Computed values

When a tetragonal Ta₄N₅(001)/cubic SrS(100) stack is calculated with r2SCAN+rVV10 with HSE06 band edges (remark: this method failed a lab check: a barrier's change between two metals on one substrate), the Schottky barrier Φn is 0.528 eV and the Schottky barrier Φp is 2.89 eV.
When an orthorhombic Pd₇Se₄(010)/monoclinic SrSiO₃(100) stack, lattice match 2 is calculated with r2SCAN+rVV10 with HSE06 band edges (remark: this method failed a lab check: a barrier's change between two metals on one substrate), the Schottky barrier Φn is 3.04 eV and the Schottky barrier Φp is 3.41 eV.